tetragonal barium molybdate(VI) | r2SCAN | density 4.91 g/cm³ | energy above competing phases -116 meV/atom | cohesive energy 5.93 eV/atom [measured: density 4.975 g/cm³ (scheelite)]
Ba2Rh3IrP4 (space group P-4m2, No. 115) | r2SCAN | density 7.52 g/cm³ | energy above competing phases 3 meV/atom | cohesive energy 5.18 eV/atom | states at Fermi level 0.57 per eV per atom